Computed values

1. zinc-blende GaAs (F-43m), H–Se complex (H(i)–Se(As)), charge +1, spin 1/2, about C3v symmetry, nucleus: H with 1 Ga at 1.69 Å and 1 Se at 1.76 Å, part of the defect, 1.76 Å from the atom with the most spin: DFT-HSE06 (remark: this charge is never the stable one) ¹H Fermi contact coupling 207 MHz, ¹H anisotropic hyperfine constant b (A∥ = a + 2b) 15.3 MHz, ∫(ρ↑ − ρ↓) dV over the atom's Voronoi cell 0.222 electrons, s-projected spin magnetization within the atom's PAW sphere 0.054 electrons, p-orbital spin population in the atom's PAW sphere 0.009 electrons
2. HfZrO4 (Pc), H–La complex (H(i)–La(Zr)), polar orthorhombic phase, Hf and Zr in alternate (001) planes, charge +1, spin 1/2, about C1 symmetry, nucleus: H with 1 O at 0.97 Å, 1 Hf at 2.40 Å, 1 Zr at 2.48 Å and 1 La at 2.92 Å, part of the defect, 5.01 Å from the atom with the most spin: r2SCAN on HSE06 geometries (remark: a lower, rearranged state exists) ¹H Fermi contact coupling 0.01 MHz, ¹H anisotropic hyperfine constant b (A∥ = a + 2b) 0.49 MHz, ∫(ρ↑ − ρ↓) dV over the atom's Voronoi cell 0.000 electrons
3. tetragonal ZrSiO4 (I4_1/amd), H–H complex (H(i)–H(i)), charge -1, spin 1/2, about C1 symmetry, nucleus: H with 1 H at 0.74 Å and 2 Zr at 2.31 to 2.46 Å, part of the defect, 2.31 Å from the atom with the most spin: PBEsol on HSE06 geometries (remark: this charge is never the stable one) ¹H Fermi contact coupling 3.61 MHz, ¹H anisotropic hyperfine constant b (A∥ = a + 2b) 7.11 MHz, ∫(ρ↑ − ρ↓) dV over the atom's Voronoi cell 0.059 electrons
4. hexagonal La2O3 (P-3m1), Y on La's site next to interstitial H, charge 0, spin 1/2, about Cs symmetry, nucleus: H with 6 O at 2.45 to 2.56 Å and 6 La at 2.72 to 2.77 Å, part of the defect and with the most spin: PBEsol on HSE06 geometries (remark: this charge is never the stable one) ¹H Fermi contact coupling 921 MHz, ¹H anisotropic hyperfine constant b (A∥ = a + 2b) 1.93 MHz, ∫(ρ↑ − ρ↓) dV over the atom's Voronoi cell 0.542 electrons